Calculated properties

When a neutral Li interstitial in Ca2SnGeSe4 in P2/m (32-atom cell, from the pure elements) is calculated with BEEF-vdW (remark: doubtful: it includes the strain energy of another functional's geometry), the defect formation energy is 0.40 eV.
When a neutral vacant niobium site (VNb) in NbS2F2 in P-1 (30-atom cell, from the pure elements) is calculated with rVV10, the defect formation energy is 5.24 eV.
When a neutral vacant copper site (VCu) in NbRh2Cu in P4/mmm (32-atom cell, from the pure elements) is calculated with hybrid DFT (HSE06) (remark: doubtful: it includes the strain energy of another functional's geometry), the defect formation energy is 1.81 eV.
We ran SevenNet-0 (machine-learned potential) on the neutral boron interstitial (B_i) in LaTiGe3 in P63/mmc (30-atom cell, from the pure elements) and found that its defect formation energy is 1.90 eV.
We ran r2SCAN-L on a neutral vacant molybdenum site (VMo) in magnesium molybdate in Cmcm (36-atom cell, from the pure elements) (remark: doubtful: it includes the strain energy of another functional's geometry) and found that its defect formation energy is 11.96 eV.
We ran hybrid DFT (HSE06) on a neutral native nitrogen interstitial (N_i) in Mn6N in C2/m (28-atom cell, Mn-rich) (remark: doubtful: it includes the strain energy of another functional's geometry) and found that its defect formation energy is -13.15 eV.
We ran MS-B86bl on a neutral native tellurium interstitial (Te_i) in Cd2Zn4SeTe5 in P3m1 (36-atom cell, from the pure elements) (remark: doubtful: it includes the strain energy of another functional's geometry) and found that its defect formation energy is 2.19 eV.
We ran hybrid DFT (HSE06) on a neutral vacant palladium site (VPd) in CaPd3S4 in Pm-3n (32-atom cell, from the pure elements) (remark: doubtful: it includes the strain energy of another functional's geometry) and found that its defect formation energy is 3.43 eV.